Q: What does DFT-PBEsol give for Ge$_{5}$SeTe$_{4}$ (space group I4/mmm)?
A: The V/N is 24.9 A^3/atom.